We ran HISS on a regular O atom near the interface of HfO2/SiO2 on Si(001) (1.3 Å into the amorphous SiO2 from interface 4, the lower (001) face of Si against SiO2, total charge +1, reaction: H in a bond of the channel → H on the interface's O) (remark: one path at one site in one model; not checked against measurements) and found that its forward barrier height is 2.17 eV, its activation energy for the reverse reaction, Ea,r is 1.87 eV and its ΔE_rxn is 0.30 eV.
We ran HISS on a Si dangling bond (backed by two O and one Si) near the interface of SiO2 on Si(111) (1.4 Å into the amorphous SiO2 from interface 1, total charge +1, reaction: Si-H + H on an anion → bare Si + H2) (remark: one path at one site in one model; the reactants have a lower arrangement; the same calculation in HSE06 missed its lab check) and found that its forward barrier height is 0.89 eV and its ΔE_rxn is 0.25 eV.
We ran HSE06 on a near-interface Si dangling bond with two C and one N back-bonds at nitrided SiO2 on 4H-SiC(11-20) (0.6 Å into the 4H-SiC from interface 2, total charge 0, reaction: Si• + NH3 → Si-NH2 + H) (remark: one path at one site in one model; the bonds that change differ from those named; an end point may not be fully relaxed; not checked against measurements) and found that its forward barrier height is 1.78 eV, its activation energy for the reverse reaction, Ea,r is 0.54 eV and its ΔE_rxn is 1.24 eV.
When an O vacancy near the interface of amorphous HfO2 on amorphous InGaZnO4 (0.5 Å into the amorphous InGaZnO4 from interface 2, total charge +2, reaction: H in the O vacancy + H on a nearby anion → the vacancy + H2) is calculated with HSE06 (remark: one path at one site in one model; the reactants have a lower arrangement; not checked against measurements), the forward barrier height is 0.62 eV and the ΔE_rxn is 0.39 eV.
When a Si dangling bond (backed by three Si, a centre of the Pb family) near the interface of Si4O5N2 on Si(001) (0.9 Å into the Si from interface 1, total charge 0, reaction: Si• + HF → Si-F + H) is calculated with HSE06 (remark: one path at one site in one model; a route with other bond changes is lower; the released atom ends up bonded, not free; an end point may not be fully relaxed; more than one step, with one saddle converged; the path dips below its start; not checked against measurements), the forward barrier height is 0.72 eV.
When a Si dangling bond back-bonded to three O atoms near the interface of SiO2 on Si0.75Ge0.25(001) strained to Si (3.6 Å into the amorphous SiO2 from interface 2, total charge 0, reaction: Si• + H2 → Si-H + H) is calculated with RPBE (remark: one path at one site in one model; the same calculation in HSE06 missed its lab check), the forward barrier height is 0.57 eV.
We ran HSE06 on non-defect O atom near the interface of a-InGaZn4O7 with an a-HfO2 overlayer (2.7 Å into the amorphous InGaZn4O7 from interface 1, total charge +1, reaction: O-H → H on another O, sought towards the channel's middle) (remark: one path at one site in one model; not checked against measurements) and found that its forward barrier height is 0.40 eV, its activation energy for the reverse reaction, Ea,r is 0.31 eV and its ΔE_rxn is 0.08 eV.
When non-defect O atom near the interface of a-In3GaZn2O8 with an a-Al2O3 overlayer (2.0 Å into the amorphous Al2O3 from interface 1, total charge +1, reaction: O-H → H on another O, sought towards the channel's middle) is calculated with HISS (remark: one path at one site in one model; not checked against measurements), the forward barrier height is 1.97 eV, the activation energy for the reverse reaction, Ea,r is 1.14 eV and the ΔE_rxn is 0.83 eV.